Calculated properties

## CN on the (10-11) surface of ruthenium
rev-vdW-DF2 results
nearest surface Ru distance from adsorbate C: 2.05 Å
nearest surface Ru distance from adsorbate N: 2.08 Å
C–N bond distance in the adsorbate: 1.29 Å